{"formula": "1T-hafnium disulphide", "case": "Ga_Hf", "xc": "hybrid DFT (HSE06)", "distance from the Ga atom to its nearest neighbour, S (charge +1) [Å]": 2.26, "displacement of the Ga atom from the lattice site (charge +1) [Å]": 0.88, "distance from the Ga atom to its nearest neighbour, S (charge -1) [Å]": 2.47, "displacement of the Ga atom from the lattice site (charge -1) [Å]": 0.01}
{"formula": "gas-phase dissociative ionization e⁻ + NbMe5 → NbMe4⁺ + CH3 + 2 e⁻", "xc": "B2GP-PLYP-D3(BJ)//ωB97X-D3(BJ)", "remark": "not checked against measurements", "thermochemical threshold energy at 0 K [eV]": 8.04}
{"formula": "the gas-phase reaction InMe2(CH2Ph) → InMe2 + CH2Ph", "xc": "r²SCAN-D4//PBE0-D3(BJ)", "remark": "not checked against measurements", "bond dissociation enthalpy at 298 K [kJ/mol]": 190.7}
{"formula": "slab model of the monoclinic HfO2 (-111) surface (P21/c, free-standing, 6 cation layers)", "case": "no surface passivation, La incorporated on Hf sites of the second cation layer from the top, 2 per 44 Å² cell along with 1 oxygen vacancy", "xc": "one-shot HSE06 on r²SCAN+rVV10 orbitals and geometries", "remark": "not checked against measurements", "solution energy (taking up hexagonal La2O3 and giving off monoclinic HfO2) [eV per La]": 0.832}
{"formula": "cubic zirconium mononitride", "sg": "Fm-3m", "case": "isolated [100] wire in vacuum, 0.63 nm in diameter,, 12-atom Zr6N6 repeat unit", "xc": "PBEsol on rescaled r²SCAN geometries", "remark": "not checked against measurements", "excess energy over the bulk crystal (0 K) [eV/atom]": 0.974, "excess energy per nominal surface area (0 K) [J/m²]": 2.08}
{"formula": "cerium-doped tetragonal-phase ZrO2 (P42/nmc), doping level 37.5% of cation sites", "case": "unstressed, disorder represented by a single Zr20Ce12O64 quasirandom cell", "xc": "hybrid DFT (HSE06)", "remark": "not checked against measurements", "mean optical permittivity": 5.07}
{"formula": "gallium antimonide", "case": "Sn_Ga, defect charge of +1", "xc": "DFT-PBEsol", "distance from Sn to Sb (the 4 nearest Sb) [Å]": 2.81}
{"formula": "gaseous VEtCl3", "xc": "PBE0-D3(BJ)", "V-C distance (centre to ligand) [Å]": 1.976, "shortest V-Cl distance (centre to ligand) [Å]": 2.135, "longest V-Cl distance (centre to ligand) [Å]": 2.149, "intrinsic atomic orbital charge on the central V [e]": 1.20, "Bader charge on the central V [e]": 1.79}
{"formula": "Si-site C near the boundary between SiO2 and polar-face 4H-SiC", "case": "5.8 Å deep in 4H-SiC, interface 1, Si-face (0001) 4H-SiC/SiO2", "xc": "DFT (r2SCAN)", "remark": "one site in one model; shallow levels aren't counted", "stable charge across the gap of 4H-SiC [e]": 0.00}
{"formula": "Cl2 adsorbed on an isolated graphene sheet", "case": "adsorbed as the whole molecule, 0.77 per square nanometre", "xc": "rev-vdW-DF2//r²SCAN+rVV10", "remark": "not checked against measurements", "adsorption energy (negative if bound) [eV]": -0.21}
{"formula": "wurtzite ZnO with Ca on 25% of the cation sites", "case": "(0001) film at -1% biaxial strain, one quasi-random Zn36Ca12O48 cell", "xc": "DFT-PBEsol", "remark": "not checked against measurements", "electromechanical coupling kt² [%]": 13.7}
{"formula": "low-density amorphous InGaZnO4 (4.75 g/cm³)", "case": "Ga atom (bonded to 5 O; 2.97 Å from the defect) at interstitial H (charge -1; as H on metal; nearest metals In at 1.8 Å, Ga at 3.0 Å, Ga at 3.0 Å, In at 3.0 Å and Zn at 3.1 Å)", "xc": "DFT (r2SCAN)", "remark": "not checked against measurements; a learned potential made the glass; usually not the lowest form at this charge; without the cell's charged background, about 0.2 eV higher per unit of positive charge; with the core hole its sign may differ", "initial-state Ga 1s binding-energy shift (relative to its element's mean in the defect-free film) [eV]": -0.15, "initial-state Ga 1s binding-energy shift (relative to the same atom without the defect) [eV]": -0.09}
{"formula": "Al(CH3)Cl2 adsorbed on Al/Co-terminated CoAl(110)", "xc": "rev-vdW-DF2", "remark": "some starts fell apart, so it may be short-lived", "zero-point energy change on adsorption [eV]": 0, "net Bader charge on the adsorbate [e]": -0.12, "work function change on adsorption (one adsorbate per 0.91 nm²) [eV]": 0.25, "highest harmonic wavenumber of the adsorbate [cm-1]": 3009}
{"formula": "BH2OC(CF3)(CHC(CF3)(O)) on Rh(111)", "xc": "RPBE//rev-vdW-DF2", "remark": "the same calculation in rev-vdW-DF2 missed its lab check; a bond is so stretched that an adsorbate may be little more than its pieces; some starts fell apart, so it may be short-lived", "adsorption energy (negative if bound) [eV]": -0.15, "formation energy (against BH3(g), H2O(g), CH4(g), HF(g) and H2(g)) [eV]": 9.89}
{"formula": "Ga2O3 with an amorphous structure", "case": "O atom (bonded to 3 Ga at 1.89 to 1.94 Å), undefected host, quenched structure no. 1", "xc": "DFT (r2SCAN)", "remark": "such values missed their lab check; a learned potential made the glass", "quadrupole coupling C_Q of ¹⁷O [MHz]": 5.55, "field-gradient asymmetry η": 0.60}
{"formula": "aqueous reaction H2SO4 + Zn(OH)(OZn(OH)(H2O)2)(H2O)2 → Zn(OH)(OS(O)2(OH))(H2O)2 + Zn(OH)2(H2O)2", "case": "non-ionized species at 1 mol·L⁻¹ in pure water, solvent not modeled explicitly", "xc": "LC-ωPBE-D3(BJ)/SMD//B3LYP-D4", "remark": "checked against only a few measurements", "Gibbs energy of reaction at 25 °C [kJ/mol]": -80.7}
{"formula": "a-In-Zn-O (cation ratio In:Zn = 1:5)", "case": "O atom (bonded to 3 In and 1 Zn; 3.51 Å from the defect) at an O vacancy holding one H (charge -1; as H on metal; the missing O was bonded to 1 In and 3 Zn; nearest metals Zn at 1.8 Å, Zn at 2.2 Å, In at 2.3 Å, Zn at 2.5 Å and Zn at 3.1 Å)", "xc": "DFT (r2SCAN)", "remark": "such values missed their lab check; a learned potential made the glass; it may ionize in a larger cell; metals trap two of the electrons, and in HSE06 such forms are almost never as stable as charge +1", "quadrupole coupling C_Q of ¹⁷O [MHz]": 2.54, "field-gradient asymmetry η": 0.36}
{"formula": "adsorbed MoOCl4 on a dried amorphous SiO2 surface having strained, exposed Si atoms and 1.4 free OH groups per nm²", "case": "adsorbed as the whole molecule, 0.69 per square nanometre", "xc": "rev-vdW-DF2//r²SCAN+rVV10", "remark": "the same calculation in r2SCAN+rVV10 missed its lab check; one small patch, and a learned potential made the glass; the surface is metastable, as it has a lower form; at best metastable, as a reacted form is lower in r2SCAN+rVV10", "adsorption energy (negative if bound) [eV]": -0.71}
{"formula": "zinc(II) oxide", "case": "interstitial F (F_i) diffusion, path: the lowest for long-range travel within one plane, charge -1", "xc": "DFT (r2SCAN)", "remark": "a rival form or path lies close; not checked against measurements", "lowest principal value of the saddle's elastic dipole less the ground state's orientation average (positive if it expands the crystal) [eV]": -0.6, "middle principal value of the saddle's elastic dipole less the ground state's orientation average (positive if it expands the crystal) [eV]": 0.5, "highest principal value of the saddle's elastic dipole less the ground state's orientation average (positive if it expands the crystal) [eV]": 4.1}
{"formula": "tetragonal SnO2 (P42/mnm) with 4.17% of the Sn atoms replaced by Sb (1.1×10²¹ cm⁻³)", "case": "periodically doped with neutral impurities, r2SCAN cell parameters from before doping, excluding SOC", "xc": "HSE06 on r²SCAN geometries", "remark": "this method missed its lab check", "rise of the absorption edge (undoped host with as many electrons in rigid bands) [eV]": 1.510, "optical effective mass (undoped host with as many electrons in rigid bands) [m_e]": 0.386, "unscreened plasma energy (undoped host with as many electrons in rigid bands) [eV]": 2.03}
{"formula": "Ru(10-15) surface step *Ru(acac)2 → *Ru(CH3C(O)CHC(CH2)O)(acac) + *H", "case": "acac: acetylacetonate", "xc": "r²SCAN+rVV10//rev-vdW-DF2", "remark": "this method puts whole depositions too far uphill", "reaction energy (each species adsorbed separately) [eV]": -0.84}
{"formula": "the gas-phase reaction Ti(CF3)(OMe)3 → Ti(CF3)(OMe)2 + OMe", "xc": "ωB97M-V//PBE0-D3(BJ)", "remark": "not checked against measurements; unsure, as CCSD(T) disagrees; a species has a lower, rearranged form", "bond dissociation enthalpy at 298 K [kJ/mol]": 382.4, "Gibbs energy of reaction at 298 K and 1 bar [kJ/mol]": 330, "Gibbs energy of reaction at 500 K and 1 bar [kJ/mol]": 291, "Gibbs energy of reaction at 700 K and 1 bar [kJ/mol]": 251}
{"formula": "non-crystalline In–Ga–Zn oxide with [In]:[Ga]:[Zn] = 1:2:1", "case": "O atom (neighbours Ga at 1.90 Å (which has 4 O), In at 2.15 Å (6 O), In at 2.25 Å (5 O)), defect-free, melt-quenched sample 3, broadened by 1 eV, energy scale aligned to the experimental peak of ZnO", "xc": "r²SCAN with a full core hole", "remark": "such values missed their lab check; a learned potential made the glass", "onset of the O K-edge absorption (where the cross-section reaches 0.25 Mb) [eV]": 531.80, "centroid of the O K-edge absorption (over 528 to 548 eV) [eV]": 538.15, "peak energy of the O K-edge absorption (1st of 2 peaks) [eV]": 533.5, "peak energy of the O K-edge absorption (2nd of 2 peaks) [eV]": 538.4}
{"formula": "tetragonal SrOs2P2", "sg": "I4/mmm", "case": "r2SCAN-optimized geometry", "xc": "r²SCAN + Boltzmann transport with a constant mean free path", "remark": "this method missed its lab check", "apparent carrier density from the size of the mean Hall coefficient at 295 K [×10²² cm⁻³]": 3.45, "Hall mobility at 295 K per nm of mean free path [cm²/(V s)]": 0.898}